First-principles data

CaScNi2As2 (P-3m1)
functional: MS2
remark: doubtful: it includes the strain energy of another functional's geometry
formation energy from the elements: -0.88 eV/atom

Ca2Al2Se5 (P-3m1)
functional: HSE12s
calculated lowest direct band-gap energy E_dir: 1.762 eV

K2Li4AsSb (Pmm2, #25)
functional: PET-MAD-S 1.6 (machine-learned potential)
softest optical mode frequency at q = 0 (negative if unstable): 76.73 1/cm

In2AlPSb2 (I-4m2)
functional: PBEsol+D3
calculated lowest direct band-gap energy E_dir: 0.329 eV

Fe2Ni3Au (P4/mmm), on the lattice of Fe2Ni3Cu
functional: PBEsol+DMFT
largest screened d-shell local moment in the paramagnetic phase: 1.940 μ_B
largest equal-time local magnetic moment of any d shell: 2.417 μ_B

Ta2Nb3W (Cm, #8)
functional: optPBE-vdW
formation energy from the elements: -0.02 eV/atom

LaYAuPd (F-43m)
functional: PBEsol
formation energy from the elements: -0.75 eV/atom

Cs4Cu3Ag (Pmm2)
functional: AM05
mean atomic volume: 39.6 Å3/atom